Calculated properties

[HSEsol+SOC] VNiGe (P21/m), (010) surface, 8.1 Å film: E_vac − EF = 4.70 eV
[DFT (PBEsol)] B2PSb(11-20) surface (R3m), 10.4 Å slab: E_vac − EF = 4.72 eV
[SOGGA] SrCuSn2(001) surface (Cmcm), 6.8 Å slab: E_vac − EF = 3.98 eV
[r²SCAN+rVV10] FePdSb4 (P21/c), (001) surface, 12.8 Å film: E_vac − EF = 4.27 eV
[r2SCAN meta-GGA] β-Cr2N (P-31m), (10-10) surface, 16.3 Å film: E_vac − EF = 4.31 eV [expt.: Cr2N (P-31m): work function = 3.45 eV (film, ion-plasma coating, glow-discharge cleaned, contact potential difference)]
[DFT (PBEsol)] Ni5SnAs2, thin (001)-oriented layer, ~11 Å thick, indexed on the ordered crystal's axes, outermost As replaced by Sb: E_vac − EF = 4.64 eV
[r2SCAN meta-GGA] Mg2Cu3P (P63/mmc), (10-10) surface, 8.6 Å film: E_vac − EF = 3.81 eV
[rev-vdW-DF2] YCuSb2(100) surface (P4/nmm), 6.4 Å slab: E_vac − EF = 4.42 eV
[rev-vdW-DF2] AlGeTe3 (Cmc21), sheet, 2 layers: E_vac − EF = 5.26 eV
[r2SCAN meta-GGA] Ni3Cu(010) surface (C2/m), 3.7 Å slab: E_vac − EF = 4.35 eV
[DFT (PBEsol)] W2Mo (I4/mmm), (001) surface, 9.4 Å film: E_vac − EF = 4.27 eV
[vdW-DF-cx+SOC] Fe3Pt2, thin (001)-oriented layer, parent-cubic {100} orientation, thickness of about 9 Å, with replacement of the outermost iron by manganese: E_vac − EF = 4.23 eV